Computed values

| crystal | case | functional | remark | activation barrier from the separately adsorbed reactants [eV] |
|---|---|---|---|---|
| the reaction Ta(CH3O)(NH)* + H* → Ta(NH)* + CH3OH* on N-terminated ε-TaN(10-11) | - | r2SCAN+rVV10//rev-vdW-DF2 | the same calculation in rev-vdW-DF2 missed its lab check; only an estimate, as no saddle converged | 2.78 |
| the reaction N(CH3)2* + NH3* → HN(CH3)2* + NH2* on Mo(111) | - | rev-vdW-DF2 | this method missed its lab check | 0.70 |
| *CH3C(O)2CHC(CH2)O + *O → *CH3C(O)2CHC(CH)O + *OH on Ru(10-11) | - | rev-vdW-DF2 | this method missed its lab check; close to its periodic image, so may depend on the cell's size | 1.59 |
| the reaction Me-amd* + H2O2* → HMe-amd* + OOH* on Ir(111) | HMe-amd: N,N'-dimethylacetamidine, Me-amd: N,N'-dimethylacetamidinate | r2SCAN+rVV10//rev-vdW-DF2 | the same calculation in rev-vdW-DF2 missed its lab check; the top lies below the separated reactants or products | 0.05 |
| the reaction cyclo[C(CHCH)CHCHCHCH]* + O* → cyclo[C(CHC)CHCHCHCH]* + OH* on Rh(111) | - | r2SCAN+rVV10//rev-vdW-DF2 | the same calculation in rev-vdW-DF2 missed its lab check; the slab's lower magnetic state isn't used | 1.40 |
| surface reaction Ti(NH)Br3(ads) + H(ads) → Ti(NH)Br2(ads) + HBr(ads) on N/Ti-terminated TiN(100) | - | optB88-vdW//rev-vdW-DF2 | the same calculation in rev-vdW-DF2 missed its lab check; freeing the products takes more than this barrier; a reactant or product has no intact minimum | 1.90 |
| elementary step cyclo[C(CHCH2)CHCHCHCH]* + O* -> cyclo[C(CHCH)CHCHCHCH]* + OH* on the Ni(111) surface | - | r2SCAN+rVV10//rev-vdW-DF2 | the same calculation in rev-vdW-DF2 missed its lab check | 1.08 |
| elementary step cyclo[CH(O)CH2CHCHCHCHCH2CH]* + O* -> cyclo[C(O)CH2CHCHCHCHCH2CH]* + OH* on the Cu(111) surface | - | optB88-vdW//rev-vdW-DF2 | the same calculation in rev-vdW-DF2 missed its lab check | 1.17 |
| MoO(OH)Cl2(a) + H(a) → MoOCl2(a) + H2O(a) reaction on the Si-terminated (10-11) slab of hexagonal MoSi2 | - | r2SCAN+rVV10//rev-vdW-DF2 | the same calculation in rev-vdW-DF2 missed its lab check | 1.83 |
| *CH3CH2C(O)CHCHCHCH + *O → *CH3CH2C(O)CCHCHCH + *OH on Co(0001) | - | optB88-vdW//rev-vdW-DF2 | the same calculation in rev-vdW-DF2 missed its lab check | 1.48 |
| reaction of adsorbed Ti(CH3CH(CH2)CH3)(CH3)Cl2 with adsorbed H to give adsorbed Ti(CH3)Cl2 and CH3CH(CH3)CH3 on Al-terminated Al3Ti(110) | - | optB88-vdW//rev-vdW-DF2 | the same calculation in rev-vdW-DF2 missed its lab check | 0.84 |